AcBr$_2$I (1 1 0) (Cmcm, orthorhombic), t$_{film}$ = 8.9 Å by DFT (LDA) -> ionization potential 6.17 eV
Al$_2$AsBi (1 1 0) (I$\bar{4}$2d, tetragonal), t$_{film}$ = 6.4 Å by HSE12+SOC -> ionization potential 5.06 eV
TaMoRuRh₅ (No. 38) by SOGGA -> formation energy per atom -0.40 eV atom⁻¹
ZrSSe (Pmn2$_1$, orthorhombic), 2D slab, 2-layer by rVV10 -> energy of cleavage 0.37 J/m^2
Fe5Pt4Pd (C2/m), neutral Pt-on-Fe antisite (site 2 of 3), 30-atom cell, from the pure elements by DFT (LDA) (remark: doubtful: it includes the strain energy of another functional's geometry) -> E$_{form}$ -0.10 eV
In3Se2S (C2/m), neutral Se-on-S antisite, 36-atom cell by HSE06+D3(BJ) -> calculated maximum bandgap in the neighbourhood of the Fermi energy 1.792 eV, calculated gap between the highest occupied and lowest unoccupied levels 1.792 eV
Zn$_4$SrO$_5$ (C2/m, monoclinic) by DFT-HSE06 -> calculated bandgap energy 2.71 eV
Mg$_8$N$_4$HF$_3$ (R$\bar{3}$m, rhombohedral) by DFT-r2SCAN -> mean atomic volume 11.0 Å³/atom
WHfS$_4$ (1 0 0) (P2$_1$, monoclinic), t$_{film}$ = 11.3 Å by WC (remark: doubtful: the gap is so narrow that the bands may be crossed or inverted) -> calculated bandgap energy 0.05 eV
Ni$_5$Fe$_3$ (Cmmm, orthorhombic) by DFT-PBEsol -> density of states N(E) averaged over approximately E$_F$ ± 0.4 eV 0.862 states/eV per atom, near-E$_F$ spin polarization -49.56 %, largest on-site spin moment 2.750 Bohr magnetons
Al$_2$Nb$_2$Ti (P4/mbm, tetragonal) by rev-vdW-DF2 -> density of states N(E) averaged over approximately E$_F$ ± 0.4 eV 0.785 states/eV per atom
Ti2TaNbN4 (I4/mmm), (100) surface, 8.6 Å film by HSEsol -> calculated bandgap energy 0.00 eV
Y2Sc4As3Te3 (P-1) by DFT-r2SCAN -> mean atomic volume 24.3 Å³/atom
Pd$_5$Co (1 0 0) (Cmmm, orthorhombic), t$_{film}$ = 5.7 Å by DFT-HSE06 -> net spin moment 0.70 μB per atom
Ge9C (R3m) by vdW-DF3-opt2 -> calculated bandgap energy 0.00 eV
PbAgNa$_2$Cl$_6$ (R3, rhombohedral), sulfur-on-chlorine substitution (site 2 of 2), 1 in every 24 substituted by DFT (LDA) (remark: doubtful: it includes the strain energy of another functional's geometry) -> ΔE$_{sub}$ 2.19 eV
NbV2Cr21 (C2/m) by DFT-r2SCAN (remark: doubtful: the reference from which the result counts may be unsound) -> formation energy per atom 0.23 eV atom⁻¹
Al$_2$NP (P3m1, trigonal), selenium-on-phosphorus substitution (site 2 of 2), 1 in every 8 substituted by DFT-PBEsol (remark: doubtful) -> total magnetization of the cell 0.293 Bohr magnetons, largest on-site spin moment 0.015 Bohr magnetons
LaB$_2$C (R$\bar{3}$m, rhombohedral), tantalum-on-lanthanum substitution (3-fold site), 1 in every 6 substituted by DFT-HSE06 -> density of states N(E) averaged over approximately E$_F$ ± 0.4 eV 0.179 states/eV per atom
lead cobalt tungstate (C2/m, monoclinic), iron-on-cobalt substitution, 1 in every 4 substituted by PBEsol+DMFT (remark: not the ground state) -> maximum dynamically screened moment of a d shell in the paramagnetic state 3.810 Bohr magnetons, maximum instantaneous local moment of a d shell 3.841 Bohr magnetons
Ti$_5$Te$_4$ (I4/m, tetragonal) by DFT-PBEsol -> density of states N(E) averaged over approximately E$_F$ ± 0.2 eV 0.738 states/eV per atom
Cu2SiS3 (Cmc21), (110) surface, 5.4 Å film by DFT-HSE06 -> average distance from each atom to its closest neighbor 2.136 Å, slab thickness between the outermost nuclei 4.094 Å, shortest interatomic distance 2.051 Å
RhIr$_2$ (0001) (P$\bar{3}$m1, trigonal), t$_{film}$ = 6.6 Å by HSEsol -> density of states N(E) averaged over approximately E$_F$ ± 0.2 eV 0.757 states/eV per atom
In$_3$Au$_{12}$Cr (P4/mmm, tetragonal), neutral indium vacancy defect (site 1 of 2), 32-atom supercell by r2SCAN+rVV10 (remark: doubtful) -> total magnetization of the cell 8.601 Bohr magnetons